Calculated properties

[MACE-MPA-0 (machine-learned potential)] Pd₅GaP [P4/mmm]: stiffness matrix element C44 = 57.64 GPa, Poisson's ratio (Hill) = 0.332, speed of sound (longitudinal, polycrystalline) = 4.801 km s⁻¹, isotropic aggregate VS = 2.405 km s⁻¹, Debye temperature ΘD from the average sound velocity = 324.6 K
[r2SCAN+D3(BJ)-ATM+SOC] TaWSSe₃ [P3̄m1], at 2 GPa: volume per atom = 20.0 A^3/atom
[rev-vdW-DF2] RhSeBr [P3m1]: volume per atom = 22.1 A^3/atom
[RPA@r2SCAN] VRu₂TiN₄ [P3m1]: heat of formation = -0.28 eV/atom
[PBEsol] Ti₅Cd₃ [Cmmm], on the lattice of Ti5In3 (remark: doubtful: the average over energy may be far from the value at the Fermi level itself, and can even change the other way): density of states within about 0.2 eV of the Fermi energy = 1.278 states/eV per atom
[r2SCAN-L] NaInSbH [P63mc]: directional harmonic mean hole mass ⟨1/mh*⟩⁻¹ = 0.208 m_0
[HSE06] UCdO₄ [Cmmm], +1.6% uniaxial strain along [001]: calculated band gap = 3.80 eV
[PET-OMat-S (machine-learned potential)] CoPt₂In₃ [P3̄m1]: heat of formation = -0.20 eV/atom
[PBEsol] GeSi₃O₈ [P2/m]: lowest ω_opt(Γ) (< 0 if imaginary) = 197.4 1/cm, average ε∞ = 3.663, long-wavelength refractive index n∞ averaged over polarisation directions = 1.914
[GW (G₀W₀@PBEsol)] La₂Si₂O₇ [C2/m]: calculated minimum direct energy gap = 6.980 eV
[SevenNet-l3i5 (machine-learned potential)] FeCo₂Rh [I4̄m2]: VRH shear modulus G = 60.12 GPa, Hill-averaged Young's modulus = 161.6 GPa, stiffness matrix element C11 = 209.4 GPa, stiffness matrix element C12 = 174.3 GPa, stiffness matrix element C13 = 127.8 GPa, stiffness matrix element C33 = 271.4 GPa
[PBEsol] Sc₃CoAl [P6₃/mmc], on the lattice of Sc3CoIn: density of states within about 0.2 eV of the Fermi energy = 0.953 states/eV per atom
[PBEsol] Hf₂Sc₄CuAu [Pmmm], +3% shear strain between [010] and [001]: density of states within about 0.2 eV of the Fermi energy = 1.030 states/eV per atom, strain energy = 3.559 meV per atom, shear stress = 1.864 GPa
[r2SCAN] Ti₃MoCo₂Cu₂ [P4mm]: heat of formation = -0.06 eV/atom
[WC] BaMnS₂O₈ [R3̄]: magnetization M = 0.42 μB/atom
[LDA] ZnSe [Fm3̄m] (remark: doubtful: it includes the strain energy of another functional's geometry): energy difference ΔE with respect to the R3̄m phase = 117.2 meV per atom